DFT results

[r²SCAN+rVV10] amorphous SiO2 with 4.1 OH per nm², reaction O-H* + CoCp(CO)2 → O-Co(CO)2* + CpH (CoCp(CO)2 = dicarbonyl(cyclopentadienyl)cobalt) at a full inhibitor layer of acetic acid (bound by AcOH + OH* → C2H3O2* + H2O; 3.4 per nm²), less one molecule per cell,, 1.45 nm² cell (remark: one patch of a glass that a learned potential made; the slab has a lower form): TS bond length of the reacting H–C pair = 1.34 Å, TS bond length of the reacting Co–O pair = 2.05 Å, TS bond length of the reacting O–H pair = 1.28 Å, reacting Co-C distance at the transition state, shortest of 5 = 1.98 Å, reacting cobalt–carbon distance at the transition state, longest of 5 = 2.70 Å